Task: estimate the r2SCAN+rVV10 with HSE06 band edges result for Ta$_{i}$ in rock-salt lead selenide (space group No. 225) (best-case growth conditions for incorporation, μ_Ta = -0.4 eV with the elemental standard state as zero) (remark: a lower state may be missing; an unsure finite-size correction; not checked against measurements).
Answer: E$_{f}$(q = +5, E$_{F}$ = E$_{VBM}$) 0.22 eV and E$_{form}$ (E$_{F}$ at midgap) 2.02 eV

Q: What does HSE06 give for Si on Te's site in ZnTe (space group F-43m) (with the pure elements as reservoirs) (remark: not checked against measurements)?
A: The E$_{f}$(q = +1, E$_{F}$ = E$_{VBM}$) is 3.72 eV.

Task: estimate the HSE06 result for O$_{i}$ in Al$_{3}$N$_{4}$Y (space group No. 8) (chemically ordered alloy, elemental reservoirs (Δμ$_{i}$ = 0 for all species)) (remark: a lower state may be missing; not converged with the cell's size; not checked against measurements).
Answer: E$_{f}$(q = +2, E$_{F}$ = E$_{VBM}$) -2.40 eV

Q: What does r2SCAN+rVV10 with HSE06 band edges give for Mg$_{i}$ in orthorhombic antimony selenide (best-case growth conditions for incorporation, μ_Mg = -2.46 eV with the elemental standard state as zero) (remark: a lower state may be missing; not checked against measurements)?
A: The E$_{f}$(q = +2, E$_{F}$ = E$_{VBM}$) is -0.46 eV, the E$_{f}$(q = 0, E$_{F}$ = E$_{VBM}$) is 1.57 eV and the E$_{form}$ (E$_{F}$ at midgap) is 0.95 eV.

Q: What does r2SCAN with HSE06 band edges give for Be$_{Zn}$ in MgO$_{2}$Zn (space group No. 26) (ordered alloy, under the most favorable growth conditions for the defect, Δμ_Be = -2.67 eV and Δμ_Zn = 0 eV relative to the elemental phases) (remark: the host itself is unstable; the chemical potentials are unsure; not checked against measurements)?
A: The E$_{f}$(q = +2, E$_{F}$ = E$_{VBM}$) is 0.93 eV, the E$_{f}$(q = 0, E$_{F}$ = E$_{VBM}$) is 0.70 eV and the E$_{form}$ (E$_{F}$ at midgap) is 0.70 eV.

Q: What does r2SCAN+rVV10 with HSE06 band edges give for Sn$_{Te}$ in rhombohedral bismuth telluride (6c lattice site, coordination shell of 3 Bi and 2 Te, mean distance 3.36 Å, best-case growth for forming this defect, tin chemical potential at -0.12 eV and tellurium at -0.45 eV with respect to their elemental values) (remark: a lower state may be missing; not checked against measurements)?
A: The E$_{f}$(q = -2, E$_{F}$ = E$_{VBM}$) is 2.06 eV.

Q: What does r2SCAN with HSE06 band edges give for Be$_{Si}$ in hafnon (hafnium silicate) (optimal growth conditions for doping, Be at -4.85 eV and Si at -7.1 eV on a chemical-potential scale where the pure elements are 0) (remark: not checked against measurements)?
A: The E$_{f}$(q = -2, E$_{F}$ = E$_{VBM}$) is 7.13 eV and the E$_{form}$ (E$_{F}$ at midgap) is -0.11 eV.

Q: What does r2SCAN with HSE06 band edges give for La on Sn's site in Zn2SnO4 (space group P4122) (in the growth that favours it most, with chemical potentials relative to the elements of -8.19 eV for La and -3.41 eV for Sn) (remark: a lower state may be missing; not checked against measurements)?
A: The E$_{f}$(q = +1, E$_{F}$ = E$_{VBM}$) is 3.82 eV.

Q: What does HSE06 give for Pd$_{Sc}$ in Al$_{7}$N$_{8}$Sc (space group No. 8) (chemically ordered alloy, elemental reservoirs (Δμ$_{i}$ = 0 for all species)) (remark: a hybrid suits this metal reservoir poorly; not checked against measurements)?
A: The E$_{f}$(q = -2, E$_{F}$ = E$_{VBM}$) is 13.54 eV and the E$_{f}$(q = -3, E$_{F}$ = E$_{VBM}$) is 17.97 eV.

Q: What does r2SCAN with HSE06 band edges + a polaron self-interaction correction give for Ga on C's site in Si2CN4 (space group Aea2) (with chemical potentials relative to the elements of -1.3 eV for Ga and 0 eV for C) (remark: the host itself is unstable; the chemical potentials are unsure; not converged with the cell's size; not checked against measurements)?
A: The E$_{f}$(q = 0, E$_{F}$ = E$_{VBM}$) is 4.63 eV.

Q: What does r2SCAN with HSE06 band edges give for Se$_{P}$ in GaP (gallium phosphide) (optimal growth conditions for doping, Se at -1.38 eV and P at -1.05 eV on a chemical-potential scale where the pure elements are 0) (remark: not checked against measurements)?
A: The E$_{f}$(q = +1, E$_{F}$ = E$_{VBM}$) is -0.62 eV, the E$_{f}$(q = -1, E$_{F}$ = E$_{VBM}$) is 3.91 eV and the E$_{form}$ (E$_{F}$ at midgap) is 0.50 eV.

Task: estimate the r2SCAN with HSE06 band edges result for interstitial Pt in Pb2ZrTiO6 (space group R3m) (in the growth that favours it most, with chemical potentials relative to the elements of 0 eV for Pt) (remark: a lower state may be missing; an unsure finite-size correction; not checked against measurements).
Answer: E$_{f}$(q = +5, E$_{F}$ = E$_{VBM}$) -3.68 eV

Task: estimate the r2SCAN with HSE06 band edges result for Na$_{i}$ in AlAs$_{8}$Ga$_{7}$ (space group No. 216) (chemically ordered alloy, growth conditions giving the lowest formation energy, Δμ(Na) = -0.63 eV with respect to elemental Na) (remark: a lower state may be missing; not checked against measurements).
Answer: E$_{f}$(q = +1, E$_{F}$ = E$_{VBM}$) 0.49 eV and E$_{form}$ (E$_{F}$ at midgap) 1.23 eV

Q: What does r2SCAN with HSE06 band edges give for Ir$_{Ga}$ in Al$_{7}$GaN$_{8}$ (space group No. 8) (ordered alloy, under the most favorable growth conditions for the defect, Δμ_Ir = -0.98 eV and Δμ_Ga = -0.27 eV relative to the elemental phases) (remark: an unsure finite-size correction; not checked against measurements)?
A: The E$_{f}$(q = +3, E$_{F}$ = E$_{VBM}$) is 2.83 eV, the E$_{f}$(q = -3, E$_{F}$ = E$_{VBM}$) is 19.17 eV and the E$_{f}$(q = -4, E$_{F}$ = E$_{VBM}$) is 24.73 eV.

Task: estimate the r2SCAN+rVV10 with HSE06 band edges + a polaron self-interaction correction result for F$_{i}$ in MgSe$_{2}$Zn (space group No. 115) (chemically ordered alloy, growth conditions giving the lowest formation energy, Δμ(F) = -4.38 eV with respect to elemental F) (remark: a lower state may be missing; not checked against measurements).
Answer: E$_{f}$(q = 0, E$_{F}$ = E$_{VBM}$) 1.88 eV

Q: What does r2SCAN+rVV10 with HSE06 band edges give for Pt$_{i}$ in rhombohedral molybdenum disulfide (best-case growth conditions for incorporation, μ_Pt = -0.09 eV with the elemental standard state as zero) (remark: not converged with the cell's size; a lower state may be missing; not checked against measurements)?
A: The E$_{f}$(q = +1, E$_{F}$ = E$_{VBM}$) is 1.97 eV.

Task: estimate the r2SCAN with HSE06 band edges result for a Bi-on-Al substitution in CuAu-I Ga0.5Al0.5As (an ordered alloy, in the growth that favours it most, with chemical potentials relative to the elements of 0 eV for Bi and -1.2 eV for Al) (remark: not checked against measurements).
Answer: E$_{f}$(q = -1, E$_{F}$ = E$_{VBM}$) 3.89 eV and E$_{f}$(q = -2, E$_{F}$ = E$_{VBM}$) 6.09 eV

Q: What does r2SCAN with HSE06 band edges + a hydrogenic model with r2SCAN's band mass give for La$_{Zn}$ in MgSe$_{8}$Zn$_{7}$ (space group No. 216) (ordered alloy, 4b site with 4 Se nearest neighbors at an average distance of 2.47 Å, under the growth conditions most favorable for the defect, Δμ_La = -3.31 eV and Δμ_Zn = -0.01 eV relative to the elemental phases) (remark: not converged with the cell's size; not checked against measurements)?
A: The E$_{f}$(q = 0, E$_{F}$ = E$_{VBM}$) is 2.64 eV.

Q: What does HSE06 give for N$_{O}$ in yttrium aluminum garnet (YAG) (μ$_{i}$ = μ$_{i}$(pure element) for every species) (remark: not checked against measurements)?
A: The E$_{f}$(q = +3, E$_{F}$ = E$_{VBM}$) is 0.74 eV.

Q: What does r2SCAN with HSE06 band edges give for Li on Zn's site in MgZn3Se4 (space group P-43m) (an ordered alloy, in the growth that favours it most, with chemical potentials relative to the elements of -2.13 eV for Li and -1.67 eV for Zn) (remark: not checked against measurements)?
A: The E$_{f}$(q = +1, E$_{F}$ = E$_{VBM}$) is 1.23 eV, the E$_{f}$(q = -1, E$_{F}$ = E$_{VBM}$) is 1.42 eV and the E$_{form}$ (E$_{F}$ at midgap) is 0.10 eV.

Task: estimate the HSE06 result for Sn$_{Se}$ in Ge$_{4}$SSe$_{3}$ (space group No. 2) (ordered alloy, Wyckoff site 2i with 3 Ge neighbors at an average distance of 2.57 Å, chemical potentials of the pure elements) (remark: a lower state may be missing; not checked against measurements).
Answer: E$_{f}$(q = -1, E$_{F}$ = E$_{VBM}$) 3.05 eV and E$_{f}$(q = -2, E$_{F}$ = E$_{VBM}$) 3.99 eV

Task: estimate the r2SCAN+rVV10 with HSE06 band edges result for Si$_{S}$ in CdI2-type hafnium disulfide (optimal growth conditions for doping, Si at -0.34 eV and S at -1.85 eV on a chemical-potential scale where the pure elements are 0) (remark: not converged with the cell's size; not checked against measurements).
Answer: E$_{f}$(q = +3, E$_{F}$ = E$_{VBM}$) -0.56 eV

Task: estimate the r2SCAN with HSE06 band edges result for Ar$_{i}$ in cubic strontium titanate (best-case growth conditions for incorporation, μ_Ar = 0 eV with the elemental standard state as zero) (remark: a lower state may be missing; the guest may have taken a host atom's site; not checked against measurements).
Answer: E$_{f}$(q = 0, E$_{F}$ = E$_{VBM}$) 7.07 eV

Task: estimate the r2SCAN with HSE06 band edges result for interstitial P in rhombohedral LaAlO3 (space group R-3c) (in the growth that favours it most, with chemical potentials relative to the elements of -0.06 eV for P) (remark: a lower state may be missing; an unsure finite-size correction; not checked against measurements).
Answer: E$_{f}$(q = +5, E$_{F}$ = E$_{VBM}$) -5.25 eV and E$_{f}$(q = +4, E$_{F}$ = E$_{VBM}$) -2.56 eV

Q: What does r2SCAN with HSE06 band edges give for Rh$_{Al}$ in AlGa$_{3}$P$_{4}$ (space group No. 215) (ordered alloy, under the most favorable growth conditions for the defect, Δμ_Rh = -1.3 eV and Δμ_Al = -1.03 eV relative to the elemental phases) (remark: not checked against measurements)?
A: The E$_{f}$(q = +2, E$_{F}$ = E$_{VBM}$) is 1.47 eV, the E$_{f}$(q = -1, E$_{F}$ = E$_{VBM}$) is 3.63 eV, the E$_{f}$(q = -2, E$_{F}$ = E$_{VBM}$) is 5.66 eV, the E$_{f}$(q = -3, E$_{F}$ = E$_{VBM}$) is 8.15 eV and the E$_{form}$ (E$_{F}$ at midgap) is 2.49 eV.

Q: What does r2SCAN with HSE06 band edges give for Co$_{Al}$ in Al$_{3}$InP$_{4}$ (space group No. 215) (ordered alloy, under the most favorable growth conditions for the defect, Δμ_Co = -0.53 eV and Δμ_Al = -0.98 eV relative to the elemental phases) (remark: not checked against measurements)?
A: The E$_{f}$(q = +2, E$_{F}$ = E$_{VBM}$) is 1.64 eV, the E$_{f}$(q = +1, E$_{F}$ = E$_{VBM}$) is 1.56 eV, the E$_{f}$(q = 0, E$_{F}$ = E$_{VBM}$) is 2.00 eV, the E$_{f}$(q = -1, E$_{F}$ = E$_{VBM}$) is 2.74 eV, the E$_{f}$(q = -2, E$_{F}$ = E$_{VBM}$) is 5.21 eV and the E$_{form}$ (E$_{F}$ at midgap) is 1.54 eV.

Q: What does r2SCAN with HSE06 band edges give for Zn on Hf's site in HfZrO4 (space group P-1) (an ordered alloy, in the growth that favours it most, with chemical potentials relative to the elements of -2.18 eV for Zn and -9.21 eV for Hf) (remark: not checked against measurements)?
A: The E$_{f}$(q = 0, E$_{F}$ = E$_{VBM}$) is 3.69 eV, the E$_{f}$(q = -2, E$_{F}$ = E$_{VBM}$) is 6.12 eV and the E$_{form}$ (E$_{F}$ at midgap) is 0.74 eV.

Task: estimate the r2SCAN+rVV10 with HSE06 band edges result for C on Bi's site in rhombohedral Bi2Se3 (space group R-3m) (in the growth that favours it most, with chemical potentials relative to the elements of 0 eV for C and -1.09 eV for Bi) (remark: not checked against measurements).
Answer: E$_{f}$(q = +1, E$_{F}$ = E$_{VBM}$) 2.75 eV and E$_{form}$ (E$_{F}$ at midgap) 3.16 eV